Within r2SCAN+rVV10+SOC, ordered Hg0.8Cd0.2S (space group R3m) (remark: doubtful: the gap is so narrow that the bands may be crossed or inverted) is found to have a computed E_g (direct) of 0.042 eV.
Within r2SCAN, O5Ta2 (space group C2/m) is found to have a B_0 of 69 GPa.
Within HISS, SSb2Y3 (space group P-3m1) is found to have a computed E_gap of 0.0 eV.
ordered Mg0.2Zn0.8S0.2Se0.8 (space group I-4m2) (-2% [001] uniaxial strain) was studied in vdW-DF3-opt2, where its strain energy E_s equals 1.412 meV atom⁻¹ and its uniaxial stress (+ tensile, − compressive) equals -0.835 GPa.
ordered MgYCuAs0.5P1.5 (space group Cm) was studied in PBEsol, where its polycrystalline transverse sound velocity equals 3.250 km s⁻¹ and its θ_D^el equals 404.6 K.
BaSr2NiO4 (space group C2/c) was studied in PBEsol, where its electron effective mass m* equals 2.04 mₑ.
Within PBEsol, InMg6Sn (space group P-6m2) is found to have a B_0 of 44 GPa.
Within HSE06, ZnIn2PbCl6 (space group R3) (remark: without LO-TO splitting) is found to have a maximum zone-center phonon frequency (no LO-TO splitting) of 267 cm-1.
Al3CoGe2Sc3 (space group P-62m) (ε_biax = +0.5% in the (10-10) plane) was studied in r2SCAN, where its min. optical phonon freq. at Γ (imag. as negative) equals 171.8 cm-1.
ordered Sc0.4Al0.6N (space group Imm2) was studied in PBEsol, where its formation enthalpy equals -1.5 eV atom⁻¹.
Within WC, Al3Fe2 (space group P-3m1) is found to have a N(E) within ~0.4 eV of E_F of 0.719 states/eV per atom and a largest atomic spin magnetic moment of 1.771 μ_B.
Within PET-OMat-S (machine-learned potential), ordered Hg0.25Zn0.75Se (space group R3m) (remark: without LO-TO splitting) is found to have a maximum zone-center phonon frequency (no LO-TO splitting) of 220 cm-1.